1. Re_4/TiO2(110) (rutile, clean surface), most stable 3D or vertical isomer: r2SCAN+rVV10 (remark: depends on the slab's thickness) minimum Re–Re distance within the cluster 2.29 angstrom, shortest distance to a surface O atom 2.01 angstrom, sum of the Bader charges of the cluster atoms 1.79 e, Hirshfeld-partitioned net spin moment on the supported cluster 2.6 μ_B, cluster–substrate binding energy excluding the relaxation of the detached cluster (positive = bound) 9.65 eV
2. monoclinic ScAl7N8 (Cm, No. 8), Cl_i center, alloy with an ordered atomic arrangement: G0W0@r2SCAN + r2SCAN relaxation energies (remark: a lower state may be missing; not converged with the cell's size; the host's gap may be too narrow; not checked against measurements) (+/-) transition level above the valence band 3.40 eV
3. amorphous phase of In-Ga-Zn-O with 2:1:3 cation stoichiometry, metal with a share of the trapped electrons at an O vacancy holding one H (charge -1; with two electrons trapped on metals): r2SCAN ΔSCF (remark: not checked against measurements; a learned potential made the glass; without the cell's charged background, about 0.2 eV higher per unit of positive charge; most sites may ionize in a larger cell; some sites aren't minima in HSE06; some sites include a lasting rearrangement of the glass; most sites are probably less stable than at charge +1) In 3d core-level shift (CLS) averaged over 27 In sites and referenced to the mean In binding energy in the defect-free film -0.40 eV, lowest In 3d binding energy shift among 27 In sites with respect to the In average in the defect-free film -1.12 eV, ΔBE(In 3d) relative to the In mean in the defect-free film (max of 27 In sites) 0.09 eV, mean shift in In 3d core-electron binding energy (ΔCEBE) across the 4 sites whose first coordination shell is 3 O, measured from the In average in the defect-free film -0.33 eV, mean shift in In 3d core-electron binding energy (ΔCEBE) across the 16 sites whose first coordination shell is 4 O, measured from the In average in the defect-free film -0.39 eV, mean shift in In 3d core-electron binding energy (ΔCEBE) across the 4 sites whose first coordination shell is 5 O, measured from the In average in the defect-free film -0.64 eV
4. S diffusion toward the bulk at the Si-terminated NiSi2(111) surface, S coverage 2.0 atoms/nm², from the most stable surface site to the most stable subsurface site up to 2.58 Å deep: RPBE + harmonic transition-state theory on rescaled rev-vdW-DF2 geometries and vibrations (remark: not checked against measurements; the saddle leads to a state with a displaced host atom) log₁₀(k/s⁻¹) at 200 °C -29.3, log₁₀(k/s⁻¹) at 300 °C -22.0, log₁₀(k/s⁻¹) at 400 °C -16.9